amorphous Ga$_{26}$Ge$_{25}$Se$_{49}$
functional: r²SCAN+rVV10
remark: a learned potential made the glass
dielectric constant (electronic part): 10.2
static dielectric constant (electronic + ionic): 16.8

amorphous 62.1HfO$_2$–19.3Y$_2$O$_3$–18.6Al$_2$O$_3$ (mol%)
functional: r²SCAN+rVV10
remark: a learned potential made the glass; this method failed its lab check; its conductivities tend to be low
Allen-Feldman thermal conductivity at 600 K: 1.00 W m-1 K-1

amorphous Si$_{42.86}$N$_{57.14}$, point defect Pd$_\text{Si}$, mean over sites
functional: HSE06
remark: this method missed its lab check in oxides; a learned potential made the glass
unrelaxed charge transition level from E$_{VBM}$, -2 → -1 in the -2 geometry: 1.16 eV
vertical trap depth below the conduction band edge for q = -2 → -1: 3.01 eV
unrelaxed charge transition level from E$_{VBM}$, -3 → -2 in the -3 geometry: 2.08 eV
vertical trap depth below the conduction band edge for q = -3 → -2: 2.13 eV

amorphous Si$_{36.36}$O$_{45.45}$N$_{18.18}$, point defect F$_\text{O}$, mean over sites, Fermi level at the valence band's top, against F2 molecules and O2 molecules
functional: HSE06
remark: this method failed its lab check in oxides; a learned potential made the glass; HSE06 spreads holes too much in silica
ΔH$_f$ of the defect, charge state +1: -1.03 eV

amorphous 39.9In$_2$O$_3$-60.1ZnO (mol%)
functional: r²SCAN with HSE06's shift
remark: a learned potential made the glass
n (λ = 633 nm): 2.162

amorphous Co$_{43}$Cu$_{14.2}$Nb$_{14.2}$Ti$_{14.2}$Zr$_{14.2}$
functional: r²SCAN
remark: a learned potential made the glass
harmonic c$_V$ at 500 K: 0.361 J g⁻¹ K⁻¹
harmonic c$_V$ at 600 K: 0.364 J g⁻¹ K⁻¹

amorphous Ge31Si9Te43S17
functional: r²SCAN+rVV10
remark: a learned potential made the glass
harmonic c$_V$ at 500 K: 0.284 J g⁻¹ K⁻¹
harmonic c$_V$ at 600 K: 0.287 J g⁻¹ K⁻¹

amorphous Ge$_{41}$S$_{22}$Te$_{19}$Se$_{18}$
functional: r²SCAN with HSE06's shift
remark: a learned potential made the glass; this method failed a lab check: Tauc gap, between like materials
theoretical Tauc gap energy E$_T$: 0.793 eV

amorphous Ti$_{33.33}$O$_{66.67}$, point defect H$_\text{O}$, mean over sites
functional: HSE06
remark: this method failed its lab check; a learned potential made the glass; the carrier often lies away from the defect
charge-state transition level (0/-) referenced to the VBM: 3.46 eV
charge-state transition level (0/-) under the CBM: 0.78 eV
charge-state transition level (+/-) referenced to the VBM: 3.55 eV
charge-state transition level (+/-) under the CBM: 0.69 eV

amorphous 49.4ZrO$_2$–12.4La$_2$O$_3$–22.5SiO$_2$–15.7HfO$_2$ (mol%)
functional: r²SCAN+rVV10
remark: a learned potential made the glass
harmonic c$_V$ at 100 K: 0.168 J g⁻¹ K⁻¹
harmonic c$_V$ at 150 K: 0.253 J g⁻¹ K⁻¹
harmonic c$_V$ at 200 K: 0.319 J g⁻¹ K⁻¹
harmonic c$_V$ at 250 K: 0.368 J g⁻¹ K⁻¹
harmonic c$_V$ at 300 K: 0.405 J g⁻¹ K⁻¹
harmonic c$_V$ at 400 K: 0.453 J g⁻¹ K⁻¹

amorphous 73.4SiO$_2$–20.3Al$_2$O$_3$–6.3B$_2$O$_3$ (mol%)
functional: r²SCAN+rVV10
remark: a learned potential made the glass
average BEC of Al: 2.70 e
average BEC of B: 2.11 e
average BEC of O: -1.63 e
average BEC of Si: 3.18 e

amorphous Ge$_{34}$As$_{32}$Te$_{34}$
functional: r²SCAN+rVV10
remark: a learned potential made the glass; this method failed its lab check; its conductivities tend to be low
Allen-Feldman thermal conductivity at 600 K: 0.158 W m-1 K-1

amorphous 46.8SnO$_2$–30.9SiO$_2$–16ZnO–6.4In$_2$O$_3$ (mol%)
functional: r²SCAN+rVV10
remark: a learned potential made the glass; this method failed its lab check; its conductivities tend to be low
Allen-Feldman thermal conductivity at 600 K: 0.792 W m-1 K-1

amorphous B$_{43}$N$_{29}$C$_{28}$ (3.231 g/cc)
functional: r²SCAN+rVV10
remark: a learned potential made the glass; the glass is under strong stress
harmonic c$_V$ at 500 K: 1.31 J g⁻¹ K⁻¹
harmonic c$_V$ at 600 K: 1.48 J g⁻¹ K⁻¹

amorphous Si$_{0.87}$Al$_{0.13}$O$_{1.36}$N$_{0.384}$
functional: r²SCAN+rVV10
remark: a learned potential made the glass
harmonic c$_V$ at 500 K: 0.971 J g⁻¹ K⁻¹
harmonic c$_V$ at 600 K: 1.04 J g⁻¹ K⁻¹

amorphous La39Hf25Si24Zr12 oxide
functional: r²SCAN
remark: a learned potential made the glass
total dielectric constant (electronic + ionic): 17.133